Calculated properties

Within r2SCAN, Nb3MoPdHg3C2 [P-3m1] is found to have a V/N of 16.1 Å³/atom. Within r2SCAN, Mn<sub>4</sub>Rh<sub>6</sub>O<sub>19</sub> [P-1, #2] is found to have a V/N of 10.0 Å³/atom. The (001) surface plane of Cd<sub>4</sub>AuAl(BF<sub>4</sub>)<sub>4</sub>F<sub>12</sub> [P-1, #2] was studied in HSE06, as a correction to r²SCAN+rVV10, where its ionisation potential at the HSE06 level equals 12.16 eV and its EA (HSE06, most stable surface) equals 8.83 eV. Within r2SCAN, the (221) surface plane of Ti<sub>4</sub>Os<sub>5</sub>Ge [P2<sub>1</sub>/m, #11] is found to have a vacuum work function of 4.73 eV.